| Crystal | Space group | Method | Remark | Result |
|---|---|---|---|---|
| Ti-W compound TiW₄ | C2/m | PET-OMat-S (machine-learned potential) | - | Hill shear modulus 89.94 GPa; modulus of elasticity (Hill average) 241.0 GPa |
| Ge4 Hf1 Si4 V3 | C222 | SevenNet-0 (machine-learned potential) | - | Hill shear modulus 45.19 GPa; modulus of elasticity (Hill average) 123.1 GPa; highest Γ-point phonon frequency of the simulation cell 340.1 cm-1; mixing enthalpy with respect to F222 VSiGe and F222 HfSiGe 15.96 meV/atom |
| Al1 As2 Ga5 Sb4 | C222 | PET-OMat-S (machine-learned potential) | - | Hill shear modulus 31.13 GPa; modulus of elasticity (Hill average) 76.91 GPa; highest Γ-point phonon frequency of the simulation cell 314.8 cm-1; mixing enthalpy with respect to I-4m2 Ga₃AsSb₂ and I-4m2 Al₃AsSb₂ 8.240 meV/atom; VRH Poisson's ratio 0.235; theoretical Vickers hardness (Hv, empirical model) 4.700 GPa |
| ScInN₂ (scandium indium nitride) | P4/mmm | PBEsol | - | Hill shear modulus 120.3 GPa; modulus of elasticity (Hill average) 297.5 GPa; elastic constant C11 372.2 GPa; elastic constant C12 77.05 GPa; elastic constant C13 121.8 GPa; elastic constant C33 308.5 GPa |
| Ta₃Nb₄VC₈ (tantalum niobium vanadium carbide) | Cm | MACE-MPA-0 (machine-learned potential) | - | Hill shear modulus 79.67 GPa; modulus of elasticity (Hill average) 219.9 GPa; highest Γ-point phonon frequency of the simulation cell 590.4 cm-1; VRH Poisson's ratio 0.380; polycrystalline P-wave velocity 6.547 km/s; vt (polycrystal) 2.881 km/s |
| Pt-Cu compound PtCu₅ | C2/m | MACE-MPA-0 (machine-learned potential) | - | Hill shear modulus 53.17 GPa; modulus of elasticity (Hill average) 142.3 GPa; VRH Poisson's ratio 0.338; polycrystalline P-wave velocity 4.423 km/s; vt (polycrystal) 2.186 km/s; Debye temperature from elastic wave velocities 312.7 K |
| KRbNiO₂ (potassium rubidium nickel oxide) | Cmcm | SevenNet-0+D3(BJ) (machine-learned potential) | - | Hill shear modulus 13.66 GPa; modulus of elasticity (Hill average) 35.41 GPa; highest Γ-point phonon frequency of the simulation cell 831.7 cm-1; mixing enthalpy with respect to I4/mmm Rb₂NiO₂ and I4/mmm K₂NiO₂ 5.280 meV/atom; VRH Poisson's ratio 0.297; polycrystalline P-wave velocity 3.735 km/s |
| Fe3Co2Ni | Cmmm | MEAM (force field) | doubtful: it relaxed to a cell whose proportions differ from the given one's by over 8% | Hill shear modulus 63.93 GPa; modulus of elasticity (Hill average) 173.7 GPa; VRH Poisson's ratio 0.358; polycrystalline P-wave velocity 5.941 km/s; vt (polycrystal) 2.793 km/s; Debye temperature from elastic wave velocities 413.2 K |
| Fe2Co6PdPtNi6 | I4mm | EAM (force field) | - | Hill shear modulus 61.01 GPa; modulus of elasticity (Hill average) 164.0 GPa; highest Γ-point phonon frequency of the simulation cell 303.8 cm-1; mixing enthalpy with respect to P4mm FeCo₃PtNi₃ and P4mm FeCo₃PdNi₃ 3.108 meV/atom |
| Co2NiRuSi8 | Pmm2 | MACE-MPA-0 (machine-learned potential) | - | Hill shear modulus 39.75 GPa; modulus of elasticity (Hill average) 110.9 GPa; highest Γ-point phonon frequency of the simulation cell 376.2 cm-1 |
| Co3 Ge2 Si1 Ti3 | P-6 | MACE-MPA-0 (machine-learned potential) | - | Hill shear modulus 71.85 GPa; modulus of elasticity (Hill average) 190.3 GPa; elastic constant C11 252.0 GPa; elastic constant C12 123.5 GPa; elastic constant C13 157.3 GPa; elastic constant C33 249.4 GPa |
| CdZnW₂O₈ (cadmium zinc tungsten oxide) | P2 | PET-OMat-S+D3(BJ) (machine-learned potential) | - | Hill shear modulus 47.83 GPa; modulus of elasticity (Hill average) 128.2 GPa |